Simulation summary

Compound, Case, Theory, Remark, Result
V_O in a-In-W-Zn-O (In:W:Zn = 3:1:2), "24 electron-trapping sites sampled, Fermi level at the CBM", DD-PBE0, "a learned potential made the glass; not checked against measurements; single trapped electrons weren't searched, and may be lower in hybrids", share of sites whose stable charge is 0 96 %; share of sites whose stable charge is +1 4 %
V_O in a-Al-Sn-Zn-O (Al:Sn:Zn = 1:2:4), "12 electron-trapping sites sampled, Fermi level at the CBM", HISS, a learned potential made the glass; not checked against measurements, share of sites whose stable charge is 0 100 %